Computed values

We ran r2SCAN+rVV10 on a free-standing wurtzite (P6_3mc) ZnO(0001) slab with 7 cation layers (2×2 cell, 2 pairs of OH⁻ (+ face) and H⁺ (− face), 1 Zn → Mg per 36 Å² cell, dopants in the outermost cation plane at the + face) (remark: not checked against measurements) and found that its mean bond-vector displacement upon doping in cation plane 7, counted from the positive polarization face is 0.00 Å.